Simulation summary

WMo3S2Se6 (P-6m2) by rev-vdW-DF2 => lattice constant a 3.269 Å, lattice constant c 25.75 Å
Zr2MnIr2NiAl2 (P-4m2), Ta_Zr center, 1 in every 8 substituted by r2SCAN meta-GGA => lattice constant a 4.372 Å, lattice constant c 6.229 Å, mean distance from the doped site to its 8 nearest neighbours 2.619 Å, change in volume per atom -0.690 %
SnS2 (Fd-3m) by r2SCAN meta-GGA => lattice constant a 10.43 Å, density 4.279 g/cm³, mean distance to the nearest neighbour 2.577 Å, shortest distance between two atoms 2.577 Å [measured: SnS2 (α): density = 4.5 g/cm³]
Co2Cu5Al (R-3m) by DFT (PBEsol) => lattice constant a 2.538 Å, lattice constant c 49.48 Å
Pb2CdS3 (P-3m1), Se_S center (next to 3 Cd and 3 Pb), 1 in every 27 substituted by r2SCAN meta-GGA => lattice constant a 4.104 Å, lattice constant c 10.08 Å, mean distance from the doped site to its 6 nearest neighbours 2.940 Å, change in volume per atom 0.475 %
B2 VRu, Cu_V center, with 6.25% copper by r2SCAN meta-GGA => lattice constant a 2.983 Å, mean distance from the doped site to its 8 nearest neighbours 2.626 Å, change in volume per atom -0.357 %
Y2OS2 (P21/c), I_S center (5-fold site), 1 in every 16 substituted by r2SCAN meta-GGA => lattice constant a 8.395 Å, lattice constant b 6.915 Å, lattice constant c 6.880 Å, mean distance from the doped site to its 5 nearest neighbours 3.060 Å, change in volume per atom 2.062 %
Cu2GeS3 (Imm2), P_S center (next to 3 Cu and 1 Ge), 1 in every 15 substituted by r2SCAN meta-GGA => lattice constant a 3.722 Å, lattice constant b 11.13 Å, lattice constant c 5.307 Å, mean distance from the doped site to its 4 nearest neighbours 2.222 Å, change in volume per atom 0.119 %
Mg3La2Zn3 (R3m) by r2SCAN meta-GGA => lattice constant a 5.067 Å, lattice constant c 24.81 Å
MgCdZn2S4 (Cm) by DFT (PBEsol) => lattice constant a 6.783 Å, lattice constant b 3.918 Å, lattice constant c 13.08 Å, density 3.840 g/cm³, mean distance to the nearest neighbour 2.362 Å, mean distance from S to its 4 nearest neighbours 2.406 Å
Zr5Te6 (P-3m1), Ti_Zr center (site 4 of 4), 1 in every 15 substituted by r2SCAN meta-GGA => lattice constant a 11.80 Å, lattice constant c 7.114 Å, mean distance from the doped site to its 11 nearest neighbours 3.222 Å, change in volume per atom -0.652 %
Ta5Nb6Pd (Immm) by r2SCAN meta-GGA => lattice constant a 4.713 Å, lattice constant b 6.558 Å, lattice constant c 13.77 Å
NiSnSb (R-3m) by DFT (PBEsol) => lattice constant a 4.475 Å, lattice constant c 21.19 Å
Fe3Pd5 (Cmmm) by DFT (PBEsol) => lattice constant a 7.530 Å, lattice constant b 7.643 Å, lattice constant c 3.778 Å, density 10.69 g/cm³, mean distance to the nearest neighbour 2.633 Å, mean distance from Pd to its 12 nearest neighbours 2.684 Å
CsBC4N4 (C2/c) by r2SCAN meta-GGA => lattice constant a 10.39 Å, lattice constant b 15.19 Å, lattice constant c 7.346 Å
LiMgCl2Br (P21/m) by r2SCAN meta-GGA => lattice constant a 6.504 Å, lattice constant b 3.792 Å, lattice constant c 9.448 Å
Al4BN2As3 (Cm) by DFT (PBEsol) => lattice constant a 6.024 Å, lattice constant b 3.458 Å, lattice constant c 15.09 Å, density 3.962 g/cm³, mean distance to the nearest neighbour 2.016 Å, mean distance from Al to its nearest neighbour 2.085 Å
Heusler MnCo2Sn, Ga_Sn center, 1 in every 8 substituted by r2SCAN meta-GGA => lattice constant a 5.920 Å, mean distance from the doped site to its 8 nearest neighbours 2.503 Å, change in volume per atom -1.532 %
Li2CaBr4 (C2/m) by HSE06 hybrid DFT => lattice constant a 13.87 Å, lattice constant b 4.312 Å, lattice constant c 7.089 Å
Fe2MnSnN (P4/mmm) by DFT (PBEsol) (remark: doubtful) => lattice constant a 3.834 Å, lattice constant c 3.834 Å
In5Ga3P6Sb2 (Fmm2) by r2SCAN meta-GGA => lattice constant a 8.307 Å, lattice constant b 16.69 Å, lattice constant c 11.80 Å
ScAu4 (C2/m) by r2SCAN meta-GGA => lattice constant a 9.349 Å, lattice constant b 4.053 Å, lattice constant c 6.610 Å
A15 Nb3Pt (Pm-3n), Y_Pt center, 1 in every 8 substituted by r2SCAN meta-GGA => lattice constant a 5.207 Å, mean distance from the doped site to its 12 nearest neighbours 2.990 Å, change in volume per atom 2.059 %
YHfZn6 (P-6m2) by r2SCAN meta-GGA => lattice constant a 5.985 Å, lattice constant c 4.335 Å, density 8.145 g/cm³, mean distance to the nearest neighbour 2.731 Å, mean distance from Hf to its 12 nearest neighbours 2.911 Å
BaAgCrTe3 (P21/m) by r2SCAN meta-GGA => lattice constant a 8.394 Å, lattice constant b 4.357 Å, lattice constant c 10.12 Å
Hf2Mo3Cr (R-3m), Cu_Cr center, 1 in every 4 substituted by r2SCAN meta-GGA => lattice constant a 5.264 Å, lattice constant c 12.84 Å, mean distance from the doped site to its 6 nearest neighbours 2.650 Å, change in volume per atom 0.147 %
alpha-Fe, Ta_Fe center, with 3.12% tantalum by DFT (PBEsol) => lattice constant a 2.805 Å, mean distance from the doped site to its 8 nearest neighbours 2.488 Å, change in volume per atom 1.902 %
Cr2Rh (Fd-3m), Au_Rh center, 1 in every 8 substituted by r2SCAN meta-GGA => lattice constant a 6.650 Å, mean distance from the doped site to its 16 nearest neighbours 2.806 Å, change in volume per atom 1.058 %
CoNiCu5 (I4mm), Al substituting for Ni, 1 in 5 by r2SCAN meta-GGA => lattice constant a 2.493 Å, lattice constant c 25.44 Å, mean distance from the doped site to its 12 nearest neighbours 2.522 Å, change in volume per atom 0.778 %
SrPt3P (C2/m), Al_Pt center (12-fold site), 1 in every 18 substituted by r2SCAN meta-GGA => lattice constant a 8.287 Å, lattice constant b 8.204 Å, lattice constant c 5.447 Å, mean distance from the doped site to its 2 nearest neighbours 2.540 Å, change in volume per atom 0.388 %
BaSr2CrF8 (P-1) by HSE06 hybrid DFT => lattice constant a 4.241 Å, lattice constant b 5.831 Å, lattice constant c 8.238 Å
bcc Ta by r2SCAN meta-GGA => lattice constant a 3.305 Å [measured: a = 3.304 Å]